First-principles data

| Formula | Case | Theory | Remark | Result |
|---|---|---|---|---|
| single gas-phase pair of neutral P and Sb atoms | lowest potential curve found, separated-atom asymptote set to zero | scalar-relativistic LDA | not checked against measurements | interaction energy (1.3 Å apart) 34.53 eV; interaction energy (1.4 Å apart) 21.36 eV; interaction energy (1.5 Å apart) 12.07 eV; interaction energy (1.6 Å apart) 5.626 eV; interaction energy (1.8 Å apart) -1.571 eV; interaction energy (2 Å apart) -4.331 eV |
| single gas-phase pair of neutral N and Re atoms | lowest potential curve found, separated-atom asymptote set to zero | scalar-relativistic PBE0 | not checked against measurements | interaction energy (0.5 Å apart) 781.5 eV; interaction energy (0.6 Å apart) 429.2 eV; interaction energy (0.7 Å apart) 240.0 eV |
| single gas-phase pair of neutral B and Rh atoms | lowest potential curve found, separated-atom asymptote set to zero | scalar-relativistic CCSD(T) | not checked against measurements | interaction energy (0.9 Å apart) 49.48 eV; interaction energy (1 Å apart) 25.86 eV; interaction energy (1.1 Å apart) 12.22 eV; interaction energy (1.2 Å apart) 4.261 eV; interaction energy (1.3 Å apart) -0.398 eV; interaction energy (1.4 Å apart) -3.073 eV |
| single gas-phase pair of neutral K and Au atoms | lowest potential curve found, separated-atom asymptote set to zero | scalar-relativistic PBE0 | not checked against measurements | interaction energy (2.2 Å apart) -0.960 eV; interaction energy (2.4 Å apart) -1.859 eV |
| single gas-phase pair of neutral Te and Ta atoms | lowest potential curve found, separated-atom asymptote set to zero | scalar-relativistic ωB97M-V | not checked against measurements; lacks spin-orbit coupling, which matters here | interaction energy (1.1 Å apart) 192.6 eV; interaction energy (1.2 Å apart) 127.7 eV; interaction energy (1.3 Å apart) 84.82 eV; interaction energy (1.4 Å apart) 56.92 eV; interaction energy (1.5 Å apart) 37.32 eV; interaction energy (1.6 Å apart) 23.99 eV |
| single gas-phase pair of neutral Fe and La atoms | lowest potential curve found, separated-atom asymptote set to zero | scalar-relativistic ωB97M-V | not checked against measurements | interaction energy (0.7 Å apart) 662.1 eV; interaction energy (0.8 Å apart) 390.3 eV; interaction energy (0.9 Å apart) 228.3 eV; interaction energy (1 Å apart) 133.9 eV; interaction energy (1.1 Å apart) 78.92 eV; interaction energy (1.2 Å apart) 46.37 eV |
| single gas-phase pair of neutral Ar and Hg atoms | lowest potential curve found, separated-atom asymptote set to zero | scalar-relativistic PBE0 | not checked against measurements | interaction energy (3.5 Å apart) 0.028 eV |
| an isolated pair of neutral K and Pd atoms | lowest electronic state found, relative to the separate atoms | scalar-relativistic ωB97M-V | not checked against measurements | interaction energy (0.25 Å apart) 9172.1 eV; interaction energy (0.3 Å apart) 6119.5 eV; interaction energy (0.35 Å apart) 4168.9 eV; interaction energy (0.4 Å apart) 2905.8 eV; interaction energy (0.45 Å apart) 2094.8 eV; interaction energy (0.5 Å apart) 1549.3 eV |
| single gas-phase pair of neutral V and Hg atoms | lowest potential curve found, separated-atom asymptote set to zero | scalar-relativistic ωB97M-V | not checked against measurements | interaction energy (2.2 Å apart) 1.351 eV; interaction energy (2.4 Å apart) 0.417 eV; interaction energy (2.6 Å apart) 0.043 eV |
| single gas-phase pair of neutral Si and Ca atoms | lowest potential curve found, separated-atom asymptote set to zero | scalar-relativistic ωB97M-V | not checked against measurements | interaction energy (0.45 Å apart) 897.3 eV; interaction energy (0.5 Å apart) 667.7 eV; interaction energy (0.6 Å apart) 399.6 eV; interaction energy (0.7 Å apart) 260.8 eV; interaction energy (0.8 Å apart) 180.1 eV; interaction energy (0.9 Å apart) 122.8 eV |
| single gas-phase pair of neutral Sr and Pb atoms | lowest potential curve found, separated-atom asymptote set to zero | scalar-relativistic ωB97M-V | not checked against measurements | interaction energy (0.35 Å apart) 10557.7 eV; interaction energy (0.4 Å apart) 7287.2 eV; interaction energy (0.45 Å apart) 5116.6 eV; interaction energy (0.5 Å apart) 3656.7 eV; interaction energy (0.6 Å apart) 2008.9 eV; interaction energy (0.7 Å apart) 1186.3 eV |
| an isolated pair of neutral C and Al atoms | lowest electronic state found, relative to the separate atoms | scalar-relativistic Hartree-Fock | not checked against measurements | interaction energy (0.7 Å apart) 83.84 eV; interaction energy (0.8 Å apart) 54.97 eV; interaction energy (0.9 Å apart) 37.25 eV; interaction energy (1 Å apart) 25.29 eV; interaction energy (1.1 Å apart) 16.83 eV; interaction energy (1.2 Å apart) 10.81 eV |
| an isolated pair of neutral H and Hg atoms | lowest electronic state found, relative to the separate atoms | scalar-relativistic PBE0 | not checked against measurements | interaction energy (0.07 Å apart) 8613.6 eV; interaction energy (0.1 Å apart) 4899.8 eV; interaction energy (0.125 Å apart) 3344.0 eV; interaction energy (0.15 Å apart) 2383.9 eV; interaction energy (0.2 Å apart) 1324.4 eV; interaction energy (0.25 Å apart) 813.7 eV |
| single gas-phase pair of neutral K and Se atoms | lowest potential curve found, separated-atom asymptote set to zero | scalar-relativistic ωB97M-V | not checked against measurements | interaction energy (0.5 Å apart) 1217.2 eV; interaction energy (0.6 Å apart) 678.0 eV; interaction energy (0.7 Å apart) 415.0 eV; interaction energy (0.8 Å apart) 270.4 eV; interaction energy (0.9 Å apart) 180.2 eV; interaction energy (1 Å apart) 120.2 eV |
| single gas-phase pair of neutral Cl and Sc atoms | lowest potential curve found, separated-atom asymptote set to zero | scalar-relativistic LDA | not checked against measurements | interaction energy (1.6 Å apart) 1.142 eV; interaction energy (1.8 Å apart) -3.438 eV; interaction energy (2 Å apart) -5.162 eV |
| single gas-phase pair of neutral Mg and Rh atoms | lowest potential curve found, separated-atom asymptote set to zero | scalar-relativistic ωB97M-V | not checked against measurements | interaction energy (0.2 Å apart) 9900.3 eV; interaction energy (0.25 Å apart) 6073.1 eV; interaction energy (0.3 Å apart) 3970.4 eV; interaction energy (0.35 Å apart) 2747.5 eV; interaction energy (0.4 Å apart) 1977.3 eV; interaction energy (0.45 Å apart) 1430.8 eV |
| an isolated pair of neutral Ga and Kr atoms | lowest electronic state found, relative to the separate atoms | scalar-relativistic PBE0 | not checked against measurements | interaction energy (1.2 Å apart) 58.08 eV; interaction energy (1.3 Å apart) 39.64 eV; interaction energy (1.4 Å apart) 27.23 eV; interaction energy (1.5 Å apart) 18.82 eV; interaction energy (1.6 Å apart) 13.10 eV; interaction energy (1.8 Å apart) 6.493 eV |
| an isolated pair of neutral Ti and In atoms | lowest electronic state found, relative to the separate atoms | scalar-relativistic PBE0 | not checked against measurements | interaction energy (0.25 Å apart) 11015.2 eV; interaction energy (0.3 Å apart) 7161.4 eV; interaction energy (0.35 Å apart) 4821.2 eV; interaction energy (0.4 Å apart) 3376.0 eV; interaction energy (0.45 Å apart) 2440.3 eV; interaction energy (0.5 Å apart) 1815.1 eV |
| single gas-phase pair of neutral B and Cl atoms | lowest potential curve found, separated-atom asymptote set to zero | scalar-relativistic r²SCAN | not checked against measurements | interaction energy (0.07 Å apart) 10969.0 eV; interaction energy (0.1 Å apart) 6509.0 eV; interaction energy (0.125 Å apart) 4584.8 eV; interaction energy (0.15 Å apart) 3402.1 eV; interaction energy (0.2 Å apart) 2075.2 eV; interaction energy (0.25 Å apart) 1360.4 eV |
| single gas-phase pair of neutral N and Kr atoms | lowest potential curve found, separated-atom asymptote set to zero | scalar-relativistic CCSD(T) | not checked against measurements | interaction energy (0.4 Å apart) 1028.3 eV; interaction energy (0.45 Å apart) 743.5 eV; interaction energy (0.6 Å apart) 324.9 eV; interaction energy (0.7 Å apart) 200.8 eV; interaction energy (0.8 Å apart) 123.5 eV; interaction energy (0.9 Å apart) 75.12 eV |
| single gas-phase pair of neutral Cu and Br atoms | lowest potential curve found, separated-atom asymptote set to zero | scalar-relativistic CCSD(T) | not checked against measurements | interaction energy (1.3 Å apart) 21.95 eV; interaction energy (1.4 Å apart) 12.41 eV; interaction energy (1.5 Å apart) 6.242 eV; interaction energy (1.6 Å apart) 2.277 eV; interaction energy (1.8 Å apart) -1.768 eV; interaction energy (2 Å apart) -3.140 eV |
| an isolated pair of neutral B and Ag atoms | lowest electronic state found, relative to the separate atoms | scalar-relativistic LDA | not checked against measurements | interaction energy (0.125 Å apart) 10709.2 eV; interaction energy (0.15 Å apart) 7775.0 eV; interaction energy (0.2 Å apart) 4598.5 eV; interaction energy (0.25 Å apart) 2918.2 eV; interaction energy (0.3 Å apart) 1917.1 eV; interaction energy (0.35 Å apart) 1303.9 eV |
| single gas-phase pair of neutral Hf and Re atoms | lowest potential curve found, separated-atom asymptote set to zero | scalar-relativistic PBE0 | not checked against measurements; lacks spin-orbit coupling, which matters here | interaction energy (1.8 Å apart) 0.243 eV; interaction energy (2 Å apart) -2.376 eV |
| single gas-phase pair of neutral H and Ga atoms | lowest potential curve found, separated-atom asymptote set to zero | scalar-relativistic MP2 | not checked against measurements | interaction energy (0.05 Å apart) 6095.1 eV; interaction energy (0.07 Å apart) 3831.0 eV; interaction energy (0.1 Å apart) 2254.2 eV; interaction energy (0.125 Å apart) 1580.8 eV; interaction energy (0.15 Å apart) 1160.1 eV; interaction energy (0.2 Å apart) 672.8 eV |